First-principles data

AuGaSeTe (Cc); PBEsol; mean distance from the Au site to its 4 nearest neighbours 2.640 Å
monoclinic Au3AlGa2S3Se3 (Cm, monoclinic); r2SCAN+D3(BJ); mean distance from the Au site to its 4 nearest neighbours 2.657 Å